{"compound": "1T-zirconium(IV) telluride", "system": "+1% strain applied along the [11-20] axis", "method": "rVV10", "wavenumber of the lowest-lying optical phonon at the Brillouin zone centre (negative if imaginary) [cm^-1]": 96.60}
{"compound": "molybdenum mononitride", "space_group": "P63/mmc", "system": "+2.4% isotropic strain within the (10-10) plane", "method": "HSE06", "remark": "without LO-TO splitting", "ω_max(Γ) [cm^-1]": 598}
{"compound": "SbInO3", "space_group": "Pna21", "method": "HSE06", "computed energy gap [eV]": 3.58}
{"compound": "MgHf2In", "space_group": "C2/m", "method": "PBEsol", "cell volume per atom [A^3/atom]": 20.7}